HfO2 (amorphous, 6.7 surface OH per nm²), surface Hf atom (bonded to 6 O, and to Cl of the adsorbate; 3.1 Å below the adsorbate-free surface's top heavy atom) beside the adsorbed product of the step O-H* + TaCl5 → O-TaCl4* + HCl, coverage 0.84 × 10¹⁴ cm⁻²
functional: PBEsol ΔSCF on r²SCAN+rVV10 geometries
remark: its lab check passed, but had no case like this; one small patch, and a learned potential made the glass; the product may have lower forms; less sure for a transition metal in a compound
core-level Hf 4f7/2 binding-energy shift (relative to the substrate's own line): 0.48 eV

a-SiO2 (4.1 Si-CH3/nm²), Hf atom (in C12H28HfO4; bonded to 4 O, and to O of the surface) of reacted Hf(OiPr)4 (split into C9H21HfO3 (on O) and C3H7O (on Si)), coverage 0.34 × 10¹⁴ cm⁻²
functional: PBEsol ΔSCF on r²SCAN+rVV10 geometries
remark: not checked against measurements; one small patch, and a learned potential made the glass; other products may be lower; less sure for a transition metal in a compound
core-level Hf 4f7/2 binding-energy shift (relative to Hf bonded to 4 O in gaseous Hf(OiPr)4): 0.00 eV